Relaxed structures from a DFT study of anatase TiO2 with 1 In for Ti and 1 F for O in 16 formula units; lowest arrangement found, stress-free

They can include metastable forms, forms that only their symmetry keeps from distorting, and reference structures, such as a clean host or a free molecule. Many lattices were held, and may come from another functional. Learned potentials proposed many of the starting structures, and made any amorphous part.

A crystal, started in the anatase structure (InTi15O31F), loosely relaxed in PBEsol with the lattice free:
{"group": "Pm", "cell": {"a": 7.552, "b": 7.604, "c": 9.659, "beta": 90.04}, "sites": [["F", "1b", 0.2498, 0.5, 0.4791], ["In", "1b", 0.2497, 0.5, 0.2441], ["O", "1a", 0.0011, 0, 0.7918], ["O", "1a", 0.2498, 0, 0.0467], ["O", "1a", 0.2499, 0, 0.4762], ["O", "1a", 0.4992, 0, 0.7915], ["O", "1a", 0.5004, 0, 0.2055], ["O", "1a", 0.7498, 0, 0.0429], ["O", "1a", 0.7499, 0, 0.4566], ["O", "1a", 0.9994, 0, 0.2056], ["O", "1b", 0.2499, 0.5, 0.021], ["O", "1b", 0.5046, 0.5, 0.7873], ["O", "1b", 0.5127, 0.5, 0.1946], ["O", "1b", 0.7492, 0.5, 0.0316], ["O", "1b", 0.7498, 0.5, 0.4546], ["O", "1b", 0.9868, 0.5, 0.1946], ["O", "1b", 0.9949, 0.5, 0.7875], ["O", "2c", 0.2499, 0.2379, 0.3097], ["O", "2c", 0.2501, 0.2493, 0.7114], ["O", "2c", 0.5002, 0.2535, 0.5437], ["O", "2c", 0.5023, 0.2474, 0.9534], ["O", "2c", 0.75, 0.2487, 0.2943], ["O", "2c", 0.7502, 0.2452, 0.7056], ["O", "2c", 0.9972, 0.2475, 0.9536], ["O", "2c", 0.9998, 0.2535, 0.5437], ["Ti", "1a", 0.2499, 0, 0.2475], ["Ti", "1a", 0.5019, 0, 0.9979], ["Ti", "1a", 0.7499, 0, 0.2513], ["Ti", "1a", 0.9974, 0, 0.998], ["Ti", "1b", 0.4979, 0.5, 0.9908], ["Ti", "1b", 0.7495, 0.5, 0.2474], ["Ti", "1b", 0.993, 0.5, 0.9915], ["Ti", "2c", 0.2499, 0.2344, 0.5099], ["Ti", "2c", 0.5033, 0.2491, 0.7509], ["Ti", "2c", 0.75, 0.2509, 0.4976], ["Ti", "2c", 0.9979, 0.2493, 0.7511]]}

A crystal, started in the anatase structure (InTi15O31F), relaxed in PBEsol with the lattice free:
{"group": "Pmm2", "cell": {"a": 7.56, "b": 7.561, "c": 9.733}, "sites": [["F", "1b", 0, 0.5, 0.2459], ["In", "1d", 0.5, 0.5, 0.4999], ["O", "1a", 0, 0, 0.2963], ["O", "1a", 0, 0, 0.7108], ["O", "1b", 0, 0.5, 0.7101], ["O", "1c", 0.5, 0, 0.2963], ["O", "1c", 0.5, 0, 0.7147], ["O", "1d", 0.5, 0.5, 0.2761], ["O", "1d", 0.5, 0.5, 0.7243], ["O", "2e", 0.2466, 0, 0.0451], ["O", "2e", 0.2486, 0, 0.4557], ["O", "2f", 0.2223, 0.5, 0.4356], ["O", "2f", 0.2552, 0.5, 0.0385], ["O", "2g", 0, 0.2472, 0.5507], ["O", "2g", 0, 0.2515, 0.9594], ["O", "2h", 0.5, 0.2388, 0.5547], ["O", "2h", 0.5, 0.244, 0.9611], ["O", "4i", 0.2482, 0.2467, 0.798], ["O", "4i", 0.2492, 0.2487, 0.2049], ["Ti", "1a", 0, 0, 0.5014], ["Ti", "1b", 0, 0.5, 0.5162], ["Ti", "1c", 0.5, 0, 0.5034], ["Ti", "2e", 0.2501, 0, 0.2524], ["Ti", "2f", 0.2603, 0.5, 0.2367], ["Ti", "2g", 0, 0.2451, 0.755], ["Ti", "2h", 0.5, 0.2485, 0.7569], ["Ti", "4i", 0.2499, 0.2464, 0]]}

A crystal, started in the anatase structure (InTi15O31F), relaxed in r2SCAN+rVV10 with the lattice free:
{"group": "Pmm2", "cell": {"a": 7.572, "b": 7.573, "c": 9.692}, "sites": [["F", "1b", 0, 0.5, 0.2491], ["In", "1d", 0.5, 0.5, 0.5004], ["O", "1a", 0, 0, 0.2957], ["O", "1a", 0, 0, 0.7111], ["O", "1b", 0, 0.5, 0.7097], ["O", "1c", 0.5, 0, 0.2952], ["O", "1c", 0.5, 0, 0.7154], ["O", "1d", 0.5, 0.5, 0.2755], ["O", "1d", 0.5, 0.5, 0.7251], ["O", "2e", 0.2465, 0, 0.0445], ["O", "2e", 0.2488, 0, 0.4564], ["O", "2f", 0.2242, 0.5, 0.4369], ["O", "2f", 0.2548, 0.5, 0.0382], ["O", "2g", 0, 0.2474, 0.5493], ["O", "2g", 0, 0.2515, 0.9596], ["O", "2h", 0.5, 0.2391, 0.5537], ["O", "2h", 0.5, 0.2438, 0.9617], ["O", "4i", 0.2482, 0.2469, 0.7971], ["O", "4i", 0.2485, 0.249, 0.2057], ["Ti", "1a", 0, 0, 0.501], ["Ti", "1b", 0, 0.5, 0.5149], ["Ti", "1c", 0.5, 0, 0.504], ["Ti", "2e", 0.2503, 0, 0.2523], ["Ti", "2f", 0.2606, 0.5, 0.2375], ["Ti", "2g", 0, 0.2452, 0.7545], ["Ti", "2h", 0.5, 0.2488, 0.7565], ["Ti", "4i", 0.2498, 0.2466, 0.9999]]}

A crystal, started in the anatase structure (InTi15O31F), relaxed in LDA with the lattice free:
{"group": "Pmm2", "cell": {"a": 7.505, "b": 7.506, "c": 9.633}, "sites": [["F", "1c", 0.5, 0, 0.7485], ["In", "1d", 0.5, 0.5, 0.5], ["O", "1a", 0, 0, 0.2897], ["O", "1a", 0, 0, 0.7044], ["O", "1b", 0, 0.5, 0.285], ["O", "1b", 0, 0.5, 0.7045], ["O", "1c", 0.5, 0, 0.2901], ["O", "1d", 0.5, 0.5, 0.2749], ["O", "1d", 0.5, 0.5, 0.7252], ["O", "2e", 0.2476, 0, 0.4506], ["O", "2e", 0.2508, 0, 0.0406], ["O", "2f", 0.239, 0.5, 0.4457], ["O", "2f", 0.2452, 0.5, 0.0382], ["O", "2g", 0, 0.2474, 0.9553], ["O", "2g", 0, 0.2487, 0.5439], ["O", "2h", 0.5, 0.2245, 0.5633], ["O", "2h", 0.5, 0.2532, 0.962], ["O", "4i", 0.2465, 0.2482, 0.2027], ["O", "4i", 0.2489, 0.248, 0.7946], ["Ti", "1a", 0, 0, 0.4988], ["Ti", "1b", 0, 0.5, 0.4967], ["Ti", "1c", 0.5, 0, 0.4852], ["Ti", "2e", 0.2455, 0, 0.2455], ["Ti", "2f", 0.2486, 0.5, 0.243], ["Ti", "2g", 0, 0.25, 0.7478], ["Ti", "2h", 0.5, 0.26, 0.7628], ["Ti", "4i", 0.2466, 0.2497, 0.0001]]}
